## tetragonal Co₅NbTa₂Ti₂ (space group P4/mmm, #123)
PBE results
electronic DOS in a window of about ±0.2 eV centered on the Fermi energy: 1.226 states/eV per atom